Computed values

[RPBE] single Ru adatom on a coherently strained Co bilayer on a substrate of Cu(100) (remark: not checked against measurements; the added element's arrangement is assumed): hopping diffusion barrier in the easiest direction = 0.872 eV, barrier for exchange with a surface atom = 0.872 eV